Calculated properties

* rhombohedral Mg₇Ag₁₂Ga [R3m]: r²SCAN mass per unit volume 7.25 g/cm^3, energy relative to the most stable decomposition products 11 meV atom⁻¹, cohesive energy of the solid 2.61 eV/atom, total density of states (TDOS) at E_F 0.26 per eV per atom
* cubic ordered W₀.₁₂₅Mo₀.₈₇₅ [Im3̄m]: r²SCAN mass per unit volume 11.31 g/cm^3, energy relative to the most stable decomposition products 5 meV atom⁻¹, cohesive energy of the solid 5.92 eV/atom, total density of states (TDOS) at E_F 0.51 per eV per atom